formula & symmetry & system & method & remark & result \\
\hline
PF$_2$(ads) → PF(ads) + F(ads) on Al-terminated RuAl(100) & - & - & RPBE//rev-vdW-DF2 & not checked against measurements & reaction energy (each species adsorbed separately) -1.70 eV \\
rock salt titanium carbide & Fm$\bar{3}$m, #225 & W-for-Ti substitution & RPBE & not checked against measurements & isotropic principal value of the elastic dipole (positive if it expands the crystal) -0.4 eV \\
Ge(100)-(2×1), with one H on each dimer atom & - & band of the Hf-N stretch of N bonded to two C and Hf (mixed with the rock of CH3 bonded to N; the lower in wavenumber of 2 such; one mode per cell) at the reacting site after the step Ge-H* + Hf(NEtMe)4 → Ge-Hf(NEtMe)3* + HNEtMe, 1.3 nm² cell & r²SCAN+rVV10 & the product may have lower forms & mean length of the stretching bonds 2.006 Å; Cartesian force constant between the bond's two atoms (along the bond) 19.7 eV/Å²; share of the named motion in the band 40 % \\
amorphous InGaZnO4 of low density (4.75 g/cm³) & - & Ga atom (neighbours O at 1.83, 1.86, 1.89 and 1.91 Å; nearest metal In at 3.10 Å; 3.9 Å from the defect) at an O vacancy (charge +2; the missing O was bonded to 2 In and 1 Ga; nearest metals Ga at 2.0 Å, In at 2.4 Å, Zn at 2.8 Å, Ga at 2.8 Å and In at 2.8 Å) & HSE06 on r²SCAN geometries & such values missed their lab check; a learned potential made the glass; includes a lasting rearrangement of the glass & quadrupole coupling C_Q of ⁷¹Ga 15.0 MHz; field-gradient asymmetry η 0.35 \\
gas-phase reaction Sn(vinyl)4 → SnH(vinyl)3 + C2H2 & - & - & PBE0-D3(BJ) & not checked against measurements & activation enthalpy at 298 K (one step) 322.6 kJ/mol; activation entropy at 298 K and 1 bar (one step) 2 J/(mol K) \\
the transition state of the gas-phase protolysis SiHCl3 + HN(CH3)2 → SiCl3N(CH3)2 + H2 & - & singlet path & ωB97X-D3(BJ) & - & Si-H distance (breaking bond) 1.82 Å; Si-H Mayer bond order (breaking bond) 0.49; H-N distance (breaking bond) 1.30 Å; H-N Mayer bond order (breaking bond) 0.36; Si-N distance (forming bond) 1.83 Å; Si-N Mayer bond order (forming bond) 0.85 \\
amorphous WO3 with 4.1 OH per nm² (a model of tungsten's native oxide) & - & bis(2,4-dimethylpentadienyl)ruthenium adsorbed, 1.46 nm² cell & r²SCAN+rVV10 & one patch of a glass that a learned potential made & shortest distance from the molecule's Ru to the surface's H 2.43 Å; net Bader charge of the adsorbed molecule 0.14 e \\
fragmentation of gaseous Pt(OH) into Pt⁻ and OH upon electron attachment & - & - & r²SCAN-D4//ωB97X-D3(BJ) & not checked against measurements & thermochemical threshold energy at 0 K 1.23 eV \\
Ba–Re pair (neutral atoms, isolated) & - & lowest-lying state found, central collision (b = 0), energy in the centre-of-mass frame & scalar-relativistic Hartree-Fock & not checked against measurements; lacks spin-orbit coupling, which matters here & distance of closest approach (at 3 eV) 2.300 Å; distance of closest approach (at 10 eV) 1.865 Å; distance of closest approach (at 30 eV) 1.578 Å; distance of closest approach (at 100 eV) 1.283 Å \\
iridium & Fm$\bar{3}$m, #225 & interstitial B at the 1/2⟨110⟩ edge dislocation, b = 1/2⟨110⟩, ξ ∥ ⟨112⟩, (111) glide plane, defect repeated periodically every 9.4 Å along the line & DFT (PBEsol) & the same calculation in r2SCAN missed its lab check in other metals & binding energy to the dislocation (positive if they attract) 1.63 eV \\
reaction Co(acac)3* → Co(CH3C(O)CHC(CH2)O)(acac)2* + H* on Al/Co-terminated CoAl(110) & - & acac: acetylacetonate & r²SCAN+rVV10//rev-vdW-DF2 & the same calculation in rev-vdW-DF2 missed its lab check; the slab's lower magnetic state isn't used & activation barrier from the adsorbed reactant 0.20 eV; energy of the transition state relative to the gas-phase reactant -2.61 eV \\
am-Al$_2$O$_3$ with 7.2 F per nm² of surface & - & reaction Al* + 3 F* + SiI4(g) → Al vacancy + AlF2I(g) + SiFI3(g) at a top Al atom (originally bonded to 2 O and 2 F), 1.11 nm² surface cell & HSE06-D3(BJ)//r²SCAN+rVV10 & r2SCAN+rVV10 missed its lab check on which materials etch; one patch of a glass that a learned potential made; the surface is metastable, as it has a lower form & overall reaction energy per atom removed 3.05 eV \\